Relaxed structures from a DFT study of CoH adsorbed on Co/Si-terminated CoSi2(110)

They can include metastable forms and reference structures, such as a clean host or a free molecule. Learned potentials proposed many of the starting structures, and made any amorphous part.

A slab (Co31HSi60), relaxed in rev-vdW-DF2 with the first 54 atoms held:
92
Lattice="11.3475 0 0 -3.7825 10.6985 0 0 0 22.5" pbc="T T F"
Co 0 0 6
Si 6.935 0.446 6
Si 9.456 1.337 6
Co 5.043 1.783 6
Si 0.63 2.229 6
Si 3.152 3.12 6
Co -1.261 3.566 6
Si 5.674 4.012 6
Si 8.195 4.904 6
Co 3.783 5.349 6
Si -0.63 5.795 6
Si 1.891 6.687 6
Co -2.522 7.132 6
Si 4.413 7.578 6
Si 6.935 8.47 6
Co 2.522 8.915 6
Si -1.891 9.361 6
Si 0.63 10.253 6
Si 1.261 0.446 7.891
Co 8.195 0.892 7.891
Si 3.783 1.337 7.891
Si 6.304 2.229 7.891
Co 1.891 2.675 7.891
Si 8.826 3.12 7.891
Si 0 4.012 7.891
Co 6.935 4.458 7.891
Si 2.522 4.904 7.891
Si 5.043 5.795 7.891
Co 0.63 6.241 7.891
Si 7.565 6.687 7.891
Si -1.261 7.578 7.891
Co 5.674 8.024 7.891
Si 1.261 8.47 7.891
Si 3.782 9.361 7.891
Co -0.63 9.807 7.891
Si 6.304 10.253 7.891
Co 0 0 9.783
Si 6.935 0.446 9.783
Si 9.456 1.337 9.783
Co 5.043 1.783 9.783
Si 0.63 2.229 9.783
Si 3.152 3.12 9.783
Co -1.261 3.566 9.783
Si 5.674 4.012 9.783
Si 8.195 4.904 9.783
Co 3.783 5.349 9.783
Si -0.63 5.795 9.783
Si 1.891 6.687 9.783
Co -2.522 7.132 9.783
Si 4.413 7.578 9.783
Si 6.935 8.47 9.783
Co 2.522 8.915 9.783
Si -1.891 9.361 9.783
Si 0.63 10.253 9.783
Co 8.206 0.907 11.619
Si -0.048 4 11.619
Co 6.941 4.457 11.622
Si 2.576 4.916 11.627
Co 5.664 8.013 11.613
Si 1.25 0.439 11.678
Si 3.788 1.352 11.7
Si 6.296 2.225 11.703
Co 1.877 2.703 11.698
Si 8.839 3.131 11.724
Si 5.039 5.782 11.712
Co 0.648 6.212 11.699
Si 7.571 6.689 11.7
Si -1.269 7.575 11.681
Si 1.28 8.461 11.701
Si 3.778 9.372 11.704
Co -0.627 9.807 11.684
Si 6.305 10.248 11.702
Si 0.614 2.132 13.549
Si 4.457 7.578 13.544
Si -1.945 9.344 13.514
Si 0.674 10.267 13.52
Si 7.002 0.476 13.565
Si 9.396 1.349 13.573
Co 5.053 1.782 13.583
Si 3.198 3.097 13.612
Co -1.196 3.597 13.598
Si 5.729 4.04 13.559
Co 1.191 4.437 13.569
Si 8.146 4.856 13.572
Co 3.74 5.324 13.563
Si -0.695 5.868 13.553
Si 1.926 6.733 13.619
Co 8.808 7.134 13.58
Si 6.87 8.443 13.551
Co 2.533 8.93 13.581
Co 7.55 10.683 13.577
H 0.198 3.991 14.744

A slab (Co31HSi60), relaxed in rev-vdW-DF2 with the first 54 atoms held:
92
Lattice="11.3475 0 0 -3.7825 10.6985 0 0 0 22.5" pbc="T T F"
Co 0 0 6
Si 6.935 0.446 6
Si 9.456 1.337 6
Co 5.043 1.783 6
Si 0.63 2.229 6
Si 3.152 3.12 6
Co -1.261 3.566 6
Si 5.674 4.012 6
Si 8.195 4.904 6
Co 3.783 5.349 6
Si -0.63 5.795 6
Si 1.891 6.687 6
Co -2.522 7.132 6
Si 4.413 7.578 6
Si 6.935 8.47 6
Co 2.522 8.915 6
Si -1.891 9.361 6
Si 0.63 10.253 6
Si 1.261 0.446 7.891
Co 8.195 0.892 7.891
Si 3.783 1.337 7.891
Si 6.304 2.229 7.891
Co 1.891 2.675 7.891
Si 8.826 3.12 7.891
Si 0 4.012 7.891
Co 6.935 4.458 7.891
Si 2.522 4.904 7.891
Si 5.043 5.795 7.891
Co 0.63 6.241 7.891
Si 7.565 6.687 7.891
Si -1.261 7.578 7.891
Co 5.674 8.024 7.891
Si 1.261 8.47 7.891
Si 3.782 9.361 7.891
Co -0.63 9.807 7.891
Si 6.304 10.253 7.891
Co 0 0 9.783
Si 6.935 0.446 9.783
Si 9.456 1.337 9.783
Co 5.043 1.783 9.783
Si 0.63 2.229 9.783
Si 3.152 3.12 9.783
Co -1.261 3.566 9.783
Si 5.674 4.012 9.783
Si 8.195 4.904 9.783
Co 3.783 5.349 9.783
Si -0.63 5.795 9.783
Si 1.891 6.687 9.783
Co -2.522 7.132 9.783
Si 4.413 7.578 9.783
Si 6.935 8.47 9.783
Co 2.522 8.915 9.783
Si -1.891 9.361 9.783
Si 0.63 10.253 9.783
Co 1.887 2.669 11.611
Co 0.635 6.246 11.611
Si 3.721 9.346 11.629
Co -0.63 9.807 11.612
Si 6.365 10.268 11.629
Si 1.263 0.443 11.705
Co 8.213 0.852 11.706
Si 3.791 1.341 11.702
Si 6.303 2.214 11.694
Si 8.84 3.11 11.695
Si -0.005 4.015 11.703
Co 6.934 4.458 11.689
Si 2.527 4.901 11.703
Si 5.029 5.805 11.695
Si 7.566 6.702 11.694
Si -1.269 7.575 11.702
Co 5.656 8.064 11.706
Si 1.259 8.473 11.705
Si 5.611 3.991 13.508
Si 8.258 4.924 13.507
Si 6.87 0.464 13.583
Si 9.506 1.391 13.581
Co 5.032 1.78 13.581
Si 0.697 2.236 13.561
Si 3.085 3.094 13.562
Co -1.246 3.575 13.58
Co 3.768 5.341 13.58
Si -0.563 5.821 13.562
Si 1.824 6.68 13.561
Co -2.51 7.136 13.581
Si 4.363 7.524 13.581
Si 6.999 8.452 13.583
Co 2.537 8.927 13.552
Si -1.826 9.399 13.564
Co 5.043 9.807 13.602
Si 0.565 10.215 13.564
Co 7.549 10.687 13.552
H 5.043 9.808 15.094
